Within DFT (r2SCAN), tetragonal HfGeO4 (#115) is found to have an E_f of -2.61 eV per atom.